{"formula": "Ca3Cu2Zn2As4", "sg": "P-3m1", "xc": "r2SCAN+SOC", "r²SCAN energy gap with spin-orbit interaction [eV]": 0.17}
{"formula": "La3NSe3", "sg": "Pnma, #62", "xc": "r2SCAN+rVV10", "Pugh's ratio B/G": 1.92, "longitudinal sound velocity v_L [km s⁻¹]": 3.79, "transverse wave speed c_T [km s⁻¹]": 2.10, "average acoustic velocity [km s⁻¹]": 2.34, "Θ_D [K]": 234, "lower limit of lattice thermal conductivity [W/mK]": 0.50}
{"formula": "MgZr4In", "sg": "Cmmm, #65", "xc": "r²SCAN", "average Mg Bader charge [e]": 1.42, "average Zr Bader charge [e]": 0.10, "average In Bader charge [e]": -1.82}
{"formula": "HfCo4Ni", "sg": "F-43m, #216", "xc": "r²SCAN", "Hf atomic magnetic moment μ(Hf) [μ_B]": -0.32, "Co atomic magnetic moment μ(Co) [μ_B]": 1.76, "Ni atomic magnetic moment μ(Ni) [μ_B]": 0.61}
{"formula": "AlVWO6", "sg": "P-31c, #163", "xc": "r2SCAN+U", "electron effective mass [m_e]": 3.00}
{"formula": "Ca2Rh3IrAs4", "sg": "P-4m2, #115", "case": "193Ir Mössbauer resonance", "xc": "r²SCAN", "δ(Ir) relative to metallic Ir [mm/s]": -0.95}
{"formula": "Sc2H2Br3Cl", "sg": "P3m1, #156", "xc": "r2SCAN+rVV10 shifted to the HSE06 gap", "long-wavelength limit of the optical refractive index n_∞": 2.22, "ion-clamped dielectric constant": 4.94, "refractive index at a wavelength of 589 nm": 2.32, "Δn (long-wavelength limit)": 0.128, "589 nm birefringence": 0.167, "Abbe's number": 17}
{"formula": "C5H6OS2", "sg": "P2_1/c, #14", "xc": "r2SCAN+rVV10", "V_zz at the O nucleus [×10²¹ V/m²]": -12.4, "asymmetry parameter of the electric field gradient at O": 0.32, "magnitude of the O quadrupole coupling constant [MHz]": 7.65, "maximum oxygen nuclear quadrupole resonance (NQR) frequency [MHz]": 2.25}
{"formula": "FrNbO3", "sg": "P-1, #2", "xc": "r²SCAN", "formation enthalpy [eV per atom]": -2.7}
{"formula": "V2W3Mo4", "sg": "P-3m1, #164", "xc": "r²SCAN", "real permittivity ε′ at 633 nm": -0.68, "optical dielectric constant (imaginary part, 633 nm)": 26}
{"formula": "Rb2BaOsO4", "sg": "I-4, #82", "xc": "r²SCAN", "magnetization M [μB per atom]": 0.2}
{"formula": "Pt2CuZn3", "sg": "P-3m1, #164", "xc": "r²SCAN", "real permittivity ε′ at 633 nm": -12, "optical dielectric constant (imaginary part, 633 nm)": 6.9}